Calculated properties

With r2SCAN+rVV10, we obtain for the BF3 adsorption complex on O-terminated TiN(111), with the O overlayer continuing the N sublattice at 1 ML and one third of its atoms bonded to H (associative (non-dissociative) adsorption at 1.08 nm⁻²) (remark: an idealized termination) a total Bader charge summed over the adsorbate atoms, net of nuclear charge of -0.05 e and an adsorbate-induced work-function shift, Δφ of 1.51 eV.

Calculations on tBuNH2 adsorbed on bare Ir(111) (associative (non-dissociative) adsorption at 0.98 nm⁻²) with r2SCAN+rVV10 yield a total Bader charge summed over the adsorbate atoms, net of nuclear charge of 0.22 e and an adsorbate-induced work-function shift, Δφ of -1.47 eV.

Calculations on Mo(110) with adsorbed BH2 with rev-vdW-DF2 yield a q_Bader(ads) of -0.70 e, a change in work function due to adsorption of one adsorbate per 1.12 nm² of -0.07 eV and a harmonic ν_max of the adsorbate of 2253 cm-1.

With rev-vdW-DF2, we obtain for SiIN(C(CH3)(NCH(CH3)2))(CH(CH3)2) on the Ni/Si-terminated NiSi(111) surface (remark: the surface itself rearranges) a q_Bader(ads) of -1.53 e, a change in work function due to adsorption of one adsorbate per 1.54 nm² of -0.78 eV and a harmonic ν_max of the adsorbate of 3089 cm-1.

With r2SCAN+rVV10, we obtain for single Cl atom adsorbed on an a-Al2O3 slab bearing 7.2 OH per square nanometre (coverage of 0.90 × 10¹⁴ cm⁻²) (remark: one small patch, and a learned potential made the glass; the surface is metastable, as it has a lower form; a bond of the surface opens) a total Bader charge summed over the adsorbate atoms, net of nuclear charge of -0.33 e, a VL shift upon adsorption of 0.04 eV and an absolute Hirshfeld spin moment of the adsorbate of 0.58 μ_B.

With rev-vdW-DF2, we obtain for CH2CH adsorbed on C49 TiSi2(021) with Si termination (a < c < b setting) a q_Bader(ads) of -0.87 e, a change in work function due to adsorption of one adsorbate per 1.36 nm² of -0.26 eV and a harmonic ν_max of the adsorbate of 3109 cm-1.

With rev-vdW-DF2, we obtain for C2H5 adsorbed on Rh(111) a q_Bader(ads) of -0.07 e, a change in work function due to adsorption of one adsorbate per 1.01 nm² of -0.39 eV and a harmonic ν_max of the adsorbate of 2974 cm-1.

With r2SCAN+rVV10, we obtain for ZrCl4 adsorbed on α-cristobalite SiO2(101) with 4.9 single silanols per nm² (coverage 0.61 per nm², intact) a total Bader charge summed over the adsorbate atoms, net of nuclear charge of -0.03 e and a VL shift upon adsorption of 0.71 eV.